Compound	Space group	Case	Functional	Remark	¹⁷O isotropic hyperfine coupling constant [MHz]	Uniaxial hyperfine constant b of the oxygen-17 nucleus (A∥ = a + 2b) [MHz]	eQV_zz/h at the ¹⁷O nucleus [MHz]	Spin density integrated over the atom's Voronoi cell [electrons]
monoclinic ZrO2	P21/c	Ge on Zr's site next to Hf on Zr's site, charge -1, spin 1/2, about C1 symmetry, nucleus: O with 3 Zr at 2.10 to 2.21 Å, 2.46 Å from the atom with the most spin	DD-PBE0 on HSE06 geometries	this charge is never the stable one	-34.4	-7.96	-0.79	0.060